Ag2Al (C2/c), (100) surface, 14.2 Å film by r2SCAN+D3(BJ) (remark: doubtful: it includes the strain energy of another functional's geometry) → surface formation energy 1.4 J/m2
tetragonal SrRu2Ge2 (I4/mmm, #139), (101) face, 7.9 Å film by r2SCAN → surface formation energy 1.7 J/m2
hexagonal MnCo3 (P-6m2, #187), (11-20) face, 3.7 Å film by PBEsol (remark: doubtful: the cells may differ in a second way, such as a distortion that only some of them made, so their differences needn't come from the stated change) → surface formation energy 3.0 J/m2
rhombohedral CuGePSe (R3m, #160), (11-20) face, 9.6 Å film by PBEsol → surface formation energy 0.6 J/m2